MACE-MPA-0 (machine-learned potential) run on IrPt2NiSi4 (Pm) finished: formation energy per atom = -0.66 eV per atom
PBEsol run on FeCoAgPb (F-43m), under 12 GPa finished: ⟨v_F⟩ = 3.861 10⁵ m/s, max. atomic spin moment m_s = 2.765 Bohr magnetons
PBE run on Hf3Si3N8 (Imm2) finished: hole effective mass (harmonic mean over directions) = 0.657 m0
PBE run on B3 AlP, (110)-plane biaxial strain: -0.8% finished: density = 2.332 g/cc, average distance from each atom to its closest neighbor = 2.371 Å, shortest bond length from Al to its first coordination sphere = 2.371 Å, distance from Al to its farthest first-shell neighbor = 2.380 Å, strain perpendicular to the (110) plane = 0.504 %; vs experimental value: unstrained AlP (cubic, F-43m): density = 2.4 g/cm³ (300 K)